DFT results

amorphous Ga-Zn mixed oxide with a molar Ga-to-Zn ratio of 5:1, O atom (of those within 4 Å) whose 1s level changes most at an O vacancy holding one H (charge +1) by HSE06 ΔSCF on r2SCAN geometries (remark: not checked against measurements; a learned potential made the glass; some sites include a lasting rearrangement of the glass) -> site-to-site variation (1σ) in the O 1s core-level shift across 24 sites 0.59 eV